First-principles data

When Mo3Al2C [P4132] is calculated with r2SCAN+SOC, the ΔHf is -0.2 eV atom⁻¹.
When Al₃AuRh₂Zr₃ [No. 189] is calculated with rMS-RPBEl, the near-Fermi-level density of states (DOS, window half-width ≈ 0.4 eV) is 0.414 states/eV per atom.